Computed values

## a-InGaZnO4 (cooling rate 3 K/ps), H atom (of a hydroxyl; nearest O at 1.001 and 1.71 Å; its O has Ga at 2.04 Å (which has 5 O), Zn at 2.16 Å (5 O), In at 2.18 Å (6 O)) at interstitial H (charge +1; as a hydroxyl; nearest metals Zn at 2.3 Å, Ga at 2.4 Å, Zn at 2.4 Å, In at 2.6 Å and Zn at 2.7 Å)
r2SCAN results
remark: such values missed their lab check, which had only other elements; a learned potential made the glass
C_Q(²H): 0.190 MHz
EFG tensor asymmetry: 0.03

## O vacancy near the amorphous SiO2/amorphous InGaZnO4 interface, at a depth of 6.4 Å in amorphous InGaZnO4 from interface 1, with 1 Ga, 1 In and 1 Zn nearest neighbors, E_F = E_VBM of a-InGaZnO4, relative to molecular O2
HSE06 results
remark: one site in one model; not checked against measurements
E_f (q = +1): 1.54 eV
E_f (q = 0): 3.72 eV

## diamond cubic Si, osmium at an interstitial site (Os(i)), charge 0, spin 1, about Td symmetry, nucleus: Si with 4 Si at 2.35 to 2.36 Å, 8.17 Å from the atom with the most spin, mean of 12 alike
r2SCAN on HSE06 geometries results
site spin magnetisation (Voronoi-cell integration): 0.004 electrons

## free-standing 2H-WS2 monolayer with N at the S site
r2SCAN+rVV10 results
remark: not checked against measurements
formation energy of the neutral defect, referenced to N2 gas and α-S: 1.68 eV